| compound | symmetry | case | theory | exfoliation energy from HSE06 with the Tkatchenko–Scheffler correction [meV/Å²] |
|---|---|---|---|---|
| BiAsO3 | P21/c, #14 | scheme: MBD-FI, parts: layers | HSE06+TS (on r²SCAN+D4's structures) | 27.3 |